DFT results

Task: estimate the AM05 result for monoclinic Sc3AlN4 (C2/m) (+0.75% isotropic strain within the (001) plane).
Answer: theoretical minimum direct band gap 1.202 eV